When Fe2Si4O11 [#2] (element: Li) is calculated with the filling of voids (a learned potential's choice of filling), the lithium atoms accommodated per host formula unit is 1.
When KFeMo2O8 (potassium iron molybdenum oxide) [#164] (element: Li) is calculated with the filling of voids (a learned potential's choice of filling), the lithium atoms accommodated per host formula unit is 1.